Calculated properties

rev-vdW-DF2 gives the reaction Ni(dmap)2(g) + 2 SiH3Cl(g) → NiSi2(s) + 2 CH3N(CH3)CH2C(CH3)O(g) + 3 H2(g) + 2 HCl(g) (dmap: 1-dimethylamino-2-propoxide) (remark: this method missed its lab check, putting depositions too far uphill) a ΔE_elec of reaction of 1.10 eV, a ΔG at 200 °C with each gas at 1 bar of -2.20 eV, a ΔG at 300 °C with each gas at 1 bar of -2.80 eV and a ΔG at 400 °C with each gas at 1 bar of -3.40 eV.

HSE06 predicts that a K-for-Ga substitution (K_Ga) in GaN (lowest-energy configuration for each charge state) (remark: the spin is unsure; not checked against measurements) has a relaxation volume in charge state 0 of 15.3 Å^3, a formation energy sensitivity to equibiaxial tensile strain in the (001) plane for the defect with charge 0, ∂E_form/∂ε of -302 meV/%, a rate of change of the formation energy with uniaxial-stress tensile strain along [100], q = 0, lowest value over orientations of -108 meV/% and a rate of change of the formation energy with uniaxial-stress tensile strain along [100], q = 0, highest value over orientations of -100 meV/%.

LAK ΔSCF on r2SCAN geometries predicts that a Ga atom (neighbours O at 1.80, 1.88, 1.88 and 1.92 Å; nearest metal In at 2.91 Å) in amorphous In-Ga-Zn oxide (In:Ga:Zn = 5:1:3) (defect-free, quenched sample 1) (remark: not checked against measurements; a learned potential made the glass) has a Ga 2p BE shift vs. mean Ga BE of the defect-free film of 0.17 eV.

r2SCAN+rVV10 gives a C atom (bonded to N and 3 C) of gaseous tert-butylhydrazine (tBuNHNH2) (isolated gas-phase molecule) a C–N bond length of 1.48 angstrom, a shortest C–C bond length of 1.52 angstrom and a longest C-C bond distance of 1.53 angstrom.

r2SCAN gives a Ni-for-Al substitution (Ni_Al) in TiAlN2 (space group I41/amd) (ordered phase of the alloy) (remark: not checked against measurements) a defect formation energy of dissolved Ni, chemical potentials fixed by bulk Ni and bulk Al of 2.51 eV.

r2SCAN+rVV10//rev-vdW-DF2 gives the reaction acac* + NH3* → Hacac* + NH2* on Ru(10-11) (Hacac: acetylacetone (enol), acac: acetylacetonate) (remark: not checked against measurements) an energy change of the surface reaction, each species adsorbed on its own of 0.46 eV.

r2SCAN predicts that Nb at the Σ7 (321)[-111] STGB of bcc Mo (on a Mo site at a distance of 2.0 Å from the grain boundary plane, 1 solute atom per 0.93 nm² of boundary) (remark: this method missed its lab check) has a segregation energy from substitutional solution in bulk molybdenum (negative when the solute is bound) of 0.11 eV.

rev-vdW-DF2 gives the ring-opening step cyclo[CCCCHCHCH]* → CCHCHCHCC* on the Al-terminated Al3Ti(110) surface (remark: the saddle has no imaginary mode on a rigid slab) a C–C distance at the transition state (breaking bond) of 2.69 angstrom, a Bader charge on the adsorbate in the transition state (net) of -3.37 e and a ZPE(TS) − ZPE(reactant state) of -0.07 eV.